According to r2SCAN+SOC, free carriers (electrons) in bismuth zinc titanate (Cm) has a Seebeck coefficient at 600 K and a carrier concentration of 1e+18 cm⁻³ of -497 uV/K, a Seebeck coefficient at 600 K and a carrier concentration of 1e+19 cm⁻³ of -301 uV/K, a Seebeck coefficient at 600 K and a carrier concentration of 1e+20 cm⁻³ of -124 uV/K and a Seebeck coefficient at 600 K and a carrier concentration of 1e+21 cm⁻³ of -81 uV/K.